We ran DFT (r2SCAN) on Th2FeReB8 (Amm2) and found that its average bond length from Fe to its 11 closest atoms is 2.414 Å.